Calculated properties

## Li2VBiO6 (space group R3)
revPBE results
theoretical energy gap: 1.24 eV

## ordered Cd$_{0.5}$Zn$_{0.5}$S$_{0.75}$Se$_{0.25}$ (space group P3m1)
r2SCAN results
elastic tensor component C$_{33}$: 125.7 GPa
elastic tensor component C$_{44}$: 19.11 GPa
VRH Poisson's ratio: 0.341
longitudinal sound velocity v$_l$ (polycrystalline): 4.431 km s⁻¹
aggregate shear-wave velocity V$_S$: 2.179 km s⁻¹
θ$_D$ from elastic constants: 256.0 K

## ordered In$_{0.5}$Al$_{0.5}$N (space group P3m1), +2% uniaxial strain along [0001]
PET-MAD-S 1.6 (machine-learned potential) results
V/N: 13.0 Å³ per atom

## TiNbW2Co8 (space group P3m1), +2.25% biaxial strain in the (11-20) plane, other dimensions held
PBEsol results
electronic DOS in a window of about ±0.4 eV centered on the Fermi energy: 1.533 states/eV per atom
near-E$_F$ spin polarization: -4.76 %
max. atomic spin moment m$_s$: 0.607 μ_B
ΔE vs. the undeformed cell: 21.16 meV/atom
mean biaxial stress (tension positive): 12.38 GPa